Crystal	Space group	System	Functional	Remark	Result
perovskite SrHfO3 with 1 In_Hf and 1 Ta_Hf substitutions in 8 formula units	-	lowest-energy arrangement found, stress-free, space group P-1, pseudocubic axes with a ≤ b ≤ c, single domain at 0 K, clamped strain	DFT-LDA	the same calculation in r2SCAN+rVV10 missed its lab check	orientationally averaged static dielectric constant 28.9; static κ along the a axis 31.2; total (electronic + ionic) dielectric constant along b 29.1; static permittivity parallel to the c axis 26.3
Si-I	-	Sn–Zn complex (Sn_{Si}–Zn_{Si}), spin-polarized, total moment 0 μB at charge state 0 and 1 μB at charge state -1	hybrid DFT (HSE06)	-	(0/-) defect level above the top of the valence band 0.46 eV; (0/-) defect level below the bottom of the conduction band 0.68 eV
reaction Al(C2H5)3* → Al(C2H5)2* + C2H5* on Al-terminated γ-TiAl(110) precovered with 2.9 CH3CH(CH3)O per nm²	-	1.37 nm² surface supercell	rev-vdW-DF2	this method missed its lab check on clean surfaces' barriers; it may split as it lands; the saddle has no imaginary mode on a rigid slab	forward barrier Ea,fwd, referenced to the adsorbed reactant 0.14 eV
Ge(100) 2×1 with both atoms of every dimer bearing one Br	-	etch step F(g) → F (on its neighbour Ge), with none of the surface's bonds parted (the first reaction of F• near the Ge-Ge back bond of (*Ge)2GeBr2; once the site has reacted with 1 Br2), surface unit cell of 1.28 nm²	rev-vdW-DF2//r²SCAN+rVV10	not checked against measurements; includes the strain of a crowded layer; its electronic state is in doubt; one ligand starts as a bridge to another atom	E(product) − E(separated reactants) -3.20 eV
amorphous Ga-Zn-O with Ga:Zn = 1:1	-	O atom (bonded to 2 Ga and 1 Zn; 1.61 Å from the defect) at interstitial H (charge +1; as a hydroxyl; nearest metals Ga at 2.3 Å, Zn at 2.4 Å, Zn at 2.5 Å, Ga at 2.7 Å and Ga at 2.8 Å)	HSE06 on r²SCAN geometries	such values missed their lab check; a learned potential made the glass	oxygen-17 quadrupolar coupling C_Q 3.06 MHz
Si in place of Hf at the 180° domain wall on (010) in polar orthorhombic (Pca21) HfO2	-	with the tetragonal pattern reversed and the polar layers in register, which is locally Pbca, at -2% biaxial strain across the polar axis, charge 0, defect at (0, 0, 0) of the non-polar parent's cell, one defect per 52 Å² of wall, wall moving with oxygen crossing the cation plane	HSE06 on r²SCAN+rVV10 geometries	not checked against measurements; a lower path may be missing	barrier to the wall stepping through the defect in the more favourable direction 0.388 eV; activation energy for the domain wall to step through the defect (harder direction) 0.791 eV; overall barrier to wall passage through the defect, lower-barrier direction 1.184 eV; ΔE_barrier for the DW to pass the defect, overall, harder direction 1.200 eV
amorphous-phase Hf2Si2O5N2	-	reaction Hf-N + HCl → Hf-Cl + H-N of one molecule with one Hf-N bond, 3 typical bonds, averaged	PBE0-D3(BJ) on r²SCAN+rVV10 geometries	the same calculation in r2SCAN+rVV10 missed its lab check on reaction energies; a learned potential made the glass; the search is unsure in glasses with a metal; many such bonds gave no path; at some sites the attacked bond doesn't fully break; at some sites it includes a lasting rearrangement of the glass	ΔE_rxn (vs. free molecule + empty glass, negative = favourable) 0.45 eV
dissociation of adsorbed SiH3CH3 into adsorbed SiH2CH3 and H on the F-covered, Si-terminated Mo3Si(110) surface (17.7 F nm⁻²)	-	1.35 nm² surface supercell	rev-vdW-DF2	this method missed its lab check on clean surfaces' barriers; the surface itself rearranges; the layer rearranges into a higher form than its reference, and a lower one may exist; an adsorbed state may be short-lived	reverse barrier referenced to the products adsorbed separately 1.19 eV
amorphous-phase LaAlO3	-	reaction Al-O + HCl → Al-Cl + H-O of one molecule with one Al-O bond, at one 1.73 Å bond picked as typical, with the attacked Al bonded to 4 O, and the leaving O to 2 Al and 2 La at angles of 84°, 118° and 131° to the bond, before the molecule comes	r²SCAN+rVV10	a learned potential made the glass	Bader charge on the attacked Al atom 2.46 e; AIM charge on the departing oxygen atom -1.62 e
transition state for the oxidative addition reaction Mo(CH2CHCHCH2)2 + HI → MoH(CH2CHCHCH2)2I in the gas phase	-	reaction in the triplet state	ωB97X-D3(BJ)	-	modulus of the imaginary frequency ω‡ 431 cm⁻¹; total Hirshfeld charge of the reactant 1 fragment -0.17 e; Nα − Nβ on the first reactant fragment 1.86
4H-SiC(11-20) with 7.5 HBr nm⁻² adsorbed on the initially clean surface	-	surface unit cell of 1.07 nm²	rev-vdW-DF2//r²SCAN+rVV10	r2SCAN+rVV10 missed its lab check on level shifts	shift of the vacuum level from the unmodified surface, relative to the potential deep in the slab 0.25 eV
zinc-blende ZnTe	-	interstitial H, q = -1, C2v	PBEsol at r²SCAN's lattice	-	average H–Zn bond length (2 bonds of the defect H, 64-site supercell, single k-point) 1.739 Å
pristine Ru(0001)	-	C atom (bonded to H, 2 C and Ni; one of 4 alike) of intact adsorbed NiCp2, surface concentration Γ = 0.99 nm⁻²	RPBE ΔSCF on r²SCAN+rVV10 geometries	its lab check passed, but had no case like this; partly dissociated, with a bond stretched by over 18%	BE(C 1s) relative to the Fermi edge with single-line experimental calibration 284.22 eV
MoC	P-6m2	substitutional Rh impurity at the C site	PBEsol on r²SCAN geometries	not checked against measurements	dissolution energy of Rh with bulk Rh and diamond as reference states 6.54 eV
SiO2(101) (α-cristobalite, 4.9 single silanols/nm²)	-	band of the O-H stretch of OH bonded to Hf (the 2nd highest in wavenumber of 3 such; one mode per cell) at the reacting site before the step Hf-O-H* + SiMe3(NMe2) → Hf-O-SiMe3* + HNMe2 (earlier: HfCl4 binds at O-H and loses Cl as HCl, then H2O replaces the grafted group's Cl with OH, releasing HCl (three times)), 1.6 nm² supercell	r²SCAN+rVV10	not checked against measurements	IR intensity per cell with the field normal to the surface 0.4 km/mol
the reaction MoO2(acac)2* + H* → MoO2(acac)* + Hacac* on Mo(321)	-	Hacac: acetylacetone (enol), acac: acetylacetonate	rev-vdW-DF2	this method puts whole depositions too far uphill	ΔE_rxn (species adsorbed separately) -0.64 eV